the tetragonal Cs2CuAuI6(100) surface (space group I4/mmm, tetragonal) (12.1 Å film) was studied in PET-OMat-S+D3(BJ) (machine-learned potential), where its E_surf equals 0.18 J/m². monoclinic Ba4AuAg2 (space group C2/m, monoclinic) was studied in DFT (PBEsol), where its K0 equals 20 GPa. Within DFT (PBEsol), orthorhombic LaCeCuO4 (space group Cmcm, orthorhombic) is found to have a formation energy from the elements of -2.79 eV per atom. Within AM05, the (110) surface of ScAgF4 (space group P21/c) (9.7 Å film) is found to have a VBM depth below vacuum of 6.42 eV. Within MACE-MPA-0 (machine-learned potential), the tetragonal Mg2La3In(110) surface (space group P4/mmm, tetragonal) (11.0 Å film) is found to have an E_surf of 0.67 J/m². A neutral Sb-on-Se antisite (site 1 of 2) in triclinic Y6Ge2SbSe3 (space group P-1, triclinic) (36-atom cell) was studied in DFT (PBEsol), where its N(E) within ~0.4 eV of EF equals 0.216 states/eV per atom. Within r²SCAN+rVV10, Fe substituting for Pt in ScHfPt (space group Pnma) (1 in 8) is found to have a substitution energy of 3.17 eV. Within HSEsol, the (100) surface of CaAuBiSe3 (space group P21/m) (15.1 Å film) is found to have an electron affinity (EA) of 4.23 eV.